DFT results

the aqueous equilibrium [RuO2(H2O)4]²⁺ ⇌ [RuO2(OH)(H2O)2]⁺ + H2O + H⁺ / PBE0-D3(BJ)/SMD//B3LYP-D4 with 12 explicit outer waters (remark: the same calculation in ωB97M-V/SMD missed its lab check; the method's mean absolute error on like measurements is 2.2 log units; a closed shell was kept, though an open one is lower) / acid dissociation constant (pKa) at 25 °C: -6.5
reaction [BF(OH)₂] + H₂O ⇌ [BF(OH)₃]⁻ + H⁺ in aqueous solution / LC-ωPBE-D3(BJ)/SMD//B3LYP-D4 with no outer waters and a literature proton hydration energy (remark: the same calculation in ωB97M-V/SMD missed its lab check; the method's mean absolute error on like measurements is 4.1 log units) / acid dissociation constant (pKa) at 25 °C: 6.9
reaction [TaF₅(OH)]⁻(aq) ⇌ [TaOF₅]²⁻(aq) + H⁺(aq) / r2SCAN-D4/SMD//B3LYP-D4 with no outer waters and a literature proton hydration energy (remark: the same calculation in ωB97M-V/SMD missed its lab check; the method's mean absolute error on like measurements is 4.0 log units) / acid dissociation constant (pKa) at 25 °C: 9.5
the aqueous equilibrium [Ti(H3SiO4)(OH)3(H2O)2] ⇌ [TiO(H3SiO4)(OH)2]⁻ + 2 H2O + H⁺, ligand, in any protonation state: silicate / PBE0-D3(BJ)/SMD//B3LYP-D4 with no outer waters and a literature proton hydration energy (remark: the same calculation in ωB97M-V/SMD missed its lab check; the method's mean absolute error on like measurements is 4.1 log units) / acid dissociation constant (pKa) at 25 °C: 4.0
reaction [Ru(C₂H₈N₂)(H₂O)₄]³⁺ ⇌ [Ru(C₂H₈N₂)(OH)(H₂O)₃]²⁺ + H⁺ in aqueous solution, ligand, in any protonation state: ethylenediamine / ωB97M-V/C-PCM//B3LYP-D4 with no outer waters and a literature proton hydration energy (remark: the same calculation in ωB97M-V/SMD missed its lab check) / acid dissociation constant (pKa) at 25 °C: -11.0
reaction [In(C₂H₇NO)(H₂O)₄]³⁺ ⇌ [In(C₂H₇NO)(OH)(H₂O)₃]²⁺ + H⁺ in aqueous solution, ligand, in any protonation state: ethanolamine / ωB97M-V/C-PCM//B3LYP-D4 with no outer waters and a literature proton hydration energy (remark: the same calculation in ωB97M-V/SMD missed its lab check) / acid dissociation constant (pKa) at 25 °C: -6.9
loss of H⁺ from [Co(HSO₄)(H₂O)₅]⁺ to give [Co(SO₄)(H₂O)₅] in water, ligand, in any protonation state: sulfate / PBE0-D3(BJ)/SMD//B3LYP-D4 with no outer waters and a literature proton hydration energy (remark: the same calculation in ωB97M-V/SMD missed its lab check; the method's mean absolute error on like measurements is 4.1 log units) / acid dissociation constant (pKa) at 25 °C: -1.3
the aqueous equilibrium [Zn(C5H7O2)(H2O)4]⁺ ⇌ [Zn(C5H7O2)(OH)(H2O)3] + H⁺, ligand, in any protonation state: acetylacetonate / PBE0-D3(BJ)/SMD//B3LYP-D4 with no outer waters and a literature proton hydration energy (remark: the same calculation in ωB97M-V/SMD missed its lab check; the method's mean absolute error on like measurements is 4.1 log units) / acid dissociation constant (pKa) at 25 °C: 12.5